With HSE06, we obtain for nickel iridium oxide (NiIr2O6) (P321) a maximum absolute local magnetic moment on Ni (atomic-sphere integration) of 1.45 Bohr magnetons, a maximum absolute local magnetic moment on Ir (atomic-sphere integration) of 0.70 Bohr magnetons and a maximum absolute local magnetic moment on O (atomic-sphere integration) of 0.25 Bohr magnetons.
Calculations on BaRh2GeAs (I4mm) with r2SCAN yield a Ge 4p electron count per atom (filled states) of 3.0, a band center ε_4p − EF of occupied Ge states of -3.34 eV, an As 4s electron count per atom (filled states) of 1.7, a band center ε_4s − EF of occupied As states of -11.97 eV, an As 4p electron count per atom (filled states) of 3.8 and a band center ε_4p − EF of occupied As states of -4.21 eV.